crystal; space group; system; method; ΔE vs. the undeformed cell [meV per atom]; mean biaxial stress (tension positive) [GPa]
Cu3In2AlO6; P-3m1, no. 164; biaxial ε∥ = +0.5%, (10-10) plane; SevenNet-l3i5 (machine-learned potential); 0.551; 1.373